1. scandium-doped HfO2 in the polar Pca2_1 phase, Sc on 12.5% of cation sites with compensating V_O on 3.12% of O sites, (001) film at +2% biaxial strain, one quasi-random Hf28Sc4O62 cell: r2SCAN+rVV10 effective coordination number (ECN) of Sc 5.8, d_mean(Sc), bond length 2.132 Å, effective coordination number (ECN) of Hf 6.5, d_mean(Hf), bond length 2.137 Å, effective coordination number (ECN) of O 3.4, d_mean(O), bond length 2.137 Å
2. InGaZnO4 quenched into the amorphous state at 3 K ps⁻¹, In atom (bonded to 6 O at 2.05 to 2.56 Å), defect-free, quenched sample 3: HSE06 on r2SCAN geometries (remark: such values missed their lab check, which had only other elements; a learned potential made the glass) ¹¹⁵In NQCC (C_Q) -404 MHz
3. the gas-phase reaction [BeF2]2 → 2 BeF2: ωB97M(2)//PBE0-D3(BJ) (remark: not checked against measurements) dissociation enthalpy at 298 K 144.8 kJ mol⁻¹
4. an intermediate of the gas-phase ligand exchange TiI4 + Al(C2H5)3 → Ti(C2H5)I3 + Al(C2H5)2I, singlet, with both the old and the new bonds: ωB97X-D3(BJ) r(Ti–I) of the scissile bond 2.86 Å, titanium-iodine bond order from Mayer analysis for the bond that the reaction breaks 0.64, r(Al–C) of the scissile bond 2.02 Å, aluminum-carbon bond order from Mayer analysis for the bond that the reaction breaks 0.67, r(Ti–C) for the bond made in the reaction 2.46 Å, Mayer bond index of the Ti-C bond that the reaction creates 0.49
5. aqueous C5H8O2, singlet, protonated at C; ligand, in any protonation state: acetylacetonate: ωB97M-V/SMD//B3LYP-D4 with 12 explicit outer waters average total IAO charge on the outer-sphere water molecules -0.18 e
6. Pca2_1 Hf0.5Zr0.5O2:Ge with 3.12% Ge on the cation sublattice and 3.12% uncompensated O vacancies on the O sublattice, stress-free, one quasi-random Zr16Hf15GeO62 cell: PBEsol (remark: not checked against measurements) cell length a 5.249 Å, lattice parameter b 5.028 Å, unit-cell parameter c 5.067 Å
7. H2 adsorbed on hydroxylated m-ZrO2(-111), 4.5 bridging OH nm⁻², coverage 0.75 per nm², intact: ωB97M-V//r2SCAN+rVV10 (remark: not checked against measurements) Ead (negative values indicate attraction to the surface) -0.19 eV
8. 5-layer stack of GaSe in AbbA BccB CaaC AbbA BccB stacking, sites lettered from the bottom, anions in capitals: HSE06-D3(BJ) on r2SCAN+rVV10 geometries (remark: not checked against measurements) ΔV (top vacuum − bottom vacuum) -62.1 mV, 2D electric polarization along the upward surface normal -0.550 pC/m
9. wz-Al0.67Sc0.33N with a cation-site Ga concentration of 8.33%, (0001) film at -1% biaxial strain, one quasi-random Al28Sc16Ga4N48 cell, uniform polarization reversal through the layered hexagonal structure: r²SCAN (remark: the same calculation in r2SCAN+rVV10 missed its lab check; real films switch at far lower fields) ideal coercive field from the steepest point of the switching energy profile, forward 27.2 MV/cm, intrinsic Ec from the steepest slope of the path (backward) 27.4 MV/cm
10. reaction Ti(N(CH3)2)2Cl2* + Si* → Ti(N(CH3)2)2Cl* + SiCl* on Si-terminated C54-TiSi2(111): rev-vdW-DF2 (remark: this method missed its lab check; the surface itself rearranges; the barrier may be too low, as DFT didn't follow the whole path) activation energy Ea (reference: reactants adsorbed separately) 0.77 eV
11. bare CoO(100), reaction Co(HCOO)2* + 2 H* (on O) → Co vacancy holding 2 H + Co(HCOO)2(g) at a top Co atom (originally bonded to 5 O), 1.42 nm² cell: RPBE//r2SCAN+rVV10 (remark: not checked against measurements; a structure isn't fully relaxed; its electronic state is in doubt) energy change on desorption of the etch product 1.35 eV
12. interstitial Ag in amorphous Ta2N, relaxed from the largest voids, mean over sites: PBEsol on r2SCAN geometries (remark: not checked against measurements; a learned potential made the glass) E_sol vs. bulk Ag 0.91 eV
13. Si-I, point defect C_Si, charge 0, Td symmetry, local vibrational mode: the only one, 3-fold degenerate: r²SCAN fraction of the mode's kinetic energy localized on the defect's C atom 0.80, fraction of the mode's kinetic energy on a Si atom 2.02 Å from the defect's C atom (largest fraction among 4 such atoms) 0.04, 2nd largest fractional contribution to the mode kinetic energy among the 4 Si neighbours 2.02 Å away from the C of the defect 0.04, mode KE fraction on one Si at 2.02 Å from defect C (3rd highest of 4 values) 0.04, mode KE fraction on one Si at 2.02 Å from defect C (4th highest of 4 values) 0.04
14. NbP [I41md], freestanding 1.17-nm-thick (100)-oriented thin film, 7 atomic layers, 300 K, current along [001]: r²SCAN (remark: not checked against measurements; magnetic here, unlike the bulk, perhaps spuriously; functionals differ widely on its moments) width-normalised ballistic conductance for a chemical potential shift of -0.2 eV 2.26 G₀/nm, width-normalised ballistic conductance for a chemical potential shift of -0.1 eV 2.75 G₀/nm, width-normalised ballistic conductance for a chemical potential shift of +0.1 eV 1.17 G₀/nm, width-normalised ballistic conductance for a chemical potential shift of +0.2 eV 1.22 G₀/nm
15. S substituting for Si at the coincidence interface of Pnma NiSi(010) with two sheets of graphene, most stable site, one solute atom per 1.13 nm², matched at 4:21 surface cells, rotated by 12.6°, graphene strained by 2.4% and 1%: r2SCAN+rVV10 (remark: an idealized interface, with no sites tried inside the graphene) solute-to-nearest-Ni distance for the S solute 2.17 Å, solute-to-nearest-Si distance for the S solute 2.89 Å, Bader charge on the S solute atom -0.61 e, volume of the Voronoi polyhedron around the S solute 19.3 Å³
16. polar orthorhombic (Pca21) HfO2 with Al on 3.12% of the cation sites and Ta on 3.12% of the cation sites, stress-free, one quasi-random Hf30AlTaO64 cell, single domain, axis 1 the long one and 3 along the polarization as counted from fluorite: LDA (remark: not checked against measurements) elastic stiffness coefficient c11 (Voigt notation) 412 GPa, elastic stiffness coefficient c22 (Voigt notation) 413 GPa, elastic stiffness coefficient c33 (Voigt notation) 403 GPa, elastic stiffness coefficient c23 (Voigt notation) 138 GPa, elastic stiffness coefficient c13 (Voigt notation) 127 GPa, elastic stiffness coefficient c12 (Voigt notation) 162 GPa